{"formula": "ZnFeF5·2H2O", "sg": "Imma", "xc": "HSE06", "magnitude of the largest Fe magnetic moment within atomic spheres [μB]": 4.12, "measured": "ZnFeF5(H2O)2 (phase not stated): ordered moment = 3.78 μB (for Fe, 1.5 K, Fe3+, neutron powder diffraction)"}